Computed values

DFT (PBEsol) gives Ag3CuF8 [R-3m, no. 166] a formation energy of -1.2 eV/atom.

HSE06+D3 gives C18H10Cl2Sb2 [P2_1/c, no. 14] a calculated smallest direct gap of 3.478 eV.

DFT (PBEsol) gives ScTlSe2 [R-3m, no. 166] a formation energy of -1.2 eV/atom.

PET-OMat-S (machine-learned potential) gives ordered Ta0.5Nb1.5RuSi2 [Cm, no. 8] a formation energy of -0.6 eV/atom.